monoclinic TlSr₂NbO₆ [#14] / r2SCAN / mean phonon frequency (Tl) 120 cm-1 / mean phonon frequency (Sr) 130 cm-1 / mean phonon frequency (Nb) 246 cm-1 / mean phonon frequency (O) 368 cm-1
monoclinic Sr₂BiFeO₆ [#14] / r²SCAN+U / mean phonon frequency (Sr) 131 cm-1 / mean phonon frequency (Bi) 165 cm-1 / mean phonon frequency (Fe) 239 cm-1 / mean phonon frequency (O) 362 cm-1
BaSrGaGeN [P21/m] / r²SCAN+rVV10 / mean phonon frequency 175 cm-1 / Debye temperature of the mean phonon frequency 335 K / widest phonon gap 253 cm-1 / zero point energy 32.5 meV/atom / isochoric specific heat at 298 K 0.302 J/(g K)
tetragonal spinel manganese orthotitanate / r²SCAN+U / mean phonon frequency (Mn) 192 cm-1 / mean phonon frequency (Ti) 296 cm-1 / mean phonon frequency (O) 416 cm-1
L21 Fe₂NbAl / r2SCAN / mean phonon frequency (Fe) 250 cm-1 / mean phonon frequency (Nb) 217 cm-1 / mean phonon frequency (Al) 334 cm-1
monoclinic Ca₂Mn₃O₈ [#12] / r²SCAN+U / mean phonon frequency (Ca) 237 cm-1 / mean phonon frequency (Mn) 341 cm-1 / mean phonon frequency (O) 466 cm-1
tetragonal In₂GeTe [#122] / r²SCAN+rVV10 / mean phonon frequency 123 cm-1 / Debye temperature of the mean phonon frequency 236 K / widest phonon gap 32 cm-1 / zero point energy 22.9 meV/atom / isochoric specific heat at 298 K 0.224 J/(g K)
C6H6Br3N [P21/m] / r²SCAN+rVV10 / mean phonon frequency (C) 848 cm-1 / mean phonon frequency (H) 1683 cm-1 / mean phonon frequency (N) 741 cm-1 / mean phonon frequency (Br) 105 cm-1